When the band of the O-H stretch of OH bonded to Hf and Ta (one mode per cell) at the reacting site after the step Ta-O-H* + HfCl4 → Ta-O-HfCl3* + HCl (earlier: TaCl5 binds at O-H and loses Cl as HCl, then H2O replaces the grafted group's Cl with OH, releasing HCl (four times)) on (101) surface of α-cristobalite SiO<sub>2</sub> with 4.9 Q³ silanols/nm² (in-plane cell area of 1.6 nm²) is calculated with DFT-PBEsol (remark: not checked against measurements; the product may have lower forms), the I<sub>IR</sub> per cell (E ⊥ surface) is 10 km/mol.

When N<sub>O</sub>-Na<sub>Mg</sub> in B1 magnesia (charge +3, spin 1/2, about C1 symmetry, nucleus: O with 1 N at 1.36 Å, 3 Mg at 2.12 to 2.34 Å and 1 Na at 2.21 Å, 1.36 Å from the atom with the most spin) is calculated with DD-PBE0 on HSE06 geometries, the isotropic ¹⁷O hyperfine constant A<sub>iso</sub> is -22.0 MHz, the axial component of the ¹⁷O hyperfine tensor, (A∥ − A<sub>iso</sub>)/2 is -31.3 MHz, the ¹⁷O NQCC is -13.4 MHz and the spin density integrated over the atom's Voronoi cell is 0.163 electrons.

When the exchange reaction VCl4(g) + Si2H6(g) → VHCl3(g) + SiH3SiH2Cl(g) is calculated with ωB97X-D3(BJ), the V–H internuclear separation for the new bond in the first-listed product is 1.58 Å, the V–H Mayer bond order in the first product (new bond) is 0.96, the first product's Hirshfeld charge on vanadium is 0.35 e, the Si-Cl bond length in the second product (bond formed by the reaction) is 2.06 Å, the BO_Mayer(Si–Cl) of the new bond in product 2 is 1.11 and the Hirshfeld atomic charge of silicon at the reaction centre in the second product is 0.25 e.

When water-induced Si–Si bond scission in the Si(OH)<sub>3</sub>-SiF<sub>3</sub> cluster model of silicon in aqueous solution (associative reaction in pure water with 3 more waters included explicitly) is calculated with LC-ωPBE-D3(BJ)/SMD//B3LYP-D4 (remark: this method missed its lab check), the ΔG<sub>PC</sub> relative to isolated reactants (T = 25 °C) is -96.3 kJ mol⁻¹.

We ran r2SCAN+rVV10//rev-vdW-DF2 on Ni(CO)<sub>4</sub>* on Al/Ni-terminated NiAl(110) (remark: the same calculation in rev-vdW-DF2 missed its lab check on binding energies) and found that its harmonic free energy of adsorption at 10 Pa and 200 °C is -0.81 eV, its harmonic free energy of adsorption at 10 Pa and 300 °C is -0.54 eV and its harmonic free energy of adsorption at 10 Pa and 400 °C is -0.28 eV.

We ran rev-vdW-DF2 on Ni substituting for P in free-standing puckered monolayer black phosphorus (remark: depends on the cell's size; such values missed their lab check) and found that its trap level E<sub>t</sub> − E<sub>v</sub> (+/0) is -0.25 eV, its trap depth E<sub>c</sub> − E<sub>t</sub> (+/0) is 1.03 eV and its (+1/0) charge transition level relative to the vacuum level is -5.41 eV.

We ran r2SCAN+rVV10 on the reaction Al-N-H* + SiH2I2 → Al-N-SiH2I* + HI (next cycle's ligand exchange; following N-H* + AlMe3 → N-AlMe2* + CH4 and then N-AlMe2* + NH3 → N-AlMe(NH2)* + CH4 and then N-AlMe(NH2)* + NH3 → N-Al(NH2)2* + CH4; the grafted Al is bonded to one N and two NH2 of the surface) on β-Si<sub>3</sub>N<sub>4</sub>(0001) surface with 6.0 NH<sub>2</sub>/nm² and 6.0 NH/nm² (in-plane supercell area of 1.50 nm²) (remark: the saddle covers only a later part of the step) and found that its zero-point vibrational energy (ZPVE) correction to the barrier from the adsorbed state is -0.11 eV and its ΔE<sub>ZPE</sub> of the TS, referenced to infinitely separated reactants is -0.04 eV.

We ran DFT (r2SCAN) on Ni<sub>La</sub> in hexagonal lanthanum(III) oxide (total magnetization (μB): 5 for q = +2, 4 for q = +1) (remark: the same atoms are lower as another defect; the spin is unsure) and found that its configuration coordinate displacement ΔQ for the +2/+1 transition is 1.97 amu^½ Å and its max. atomic displacement, +2/+1 is 0.19 Å.